Computed values

| Crystal | Case | Method | Calculated minimum direct energy gap [eV] | experiment |
|---|---|---|---|---|
| tetragonal perovskite barium titanate | ε_biax = +2% in the (001) plane, all other strains zero | GW (G₀W₀@PBE) | 3.608 | unstrained BaTiO3 (tetragonal, P4mm): smallest direct gap = 3.13 eV (single crystal, 298 K, from k^2 extrapolation, optical absorption edge) |